formula & space group & method & result \\
\hline
hexagonal MnPtZn & P-62m & r2SCAN meta-GGA & EFG V$_{zz}$ (Mn) -2.45 ×10²¹ V/m²; EFG asymmetry parameter η at the Mn site 0.16; absolute value of the nuclear quadrupole coupling constant of manganese 19.5 MHz; max. NQR freq. (Mn) 5.82 MHz; EFG V$_{zz}$ (Zn) 5.01 ×10²¹ V/m²; EFG asymmetry parameter η at the Zn site 0.73 \\
RaAg2O4 & I41/a & r2SCAN meta-GGA & EFG V$_{zz}$ (Ag) 2.57 ×10²¹ V/m²; EFG asymmetry parameter η at the Ag site 0.78; EFG V$_{zz}$ (Ra) 9.93 ×10²¹ V/m²; EFG asymmetry parameter η at the Ra site 0.00; EFG V$_{zz}$ (O) -13.7 ×10²¹ V/m²; EFG asymmetry parameter η at the O site 0.81 \\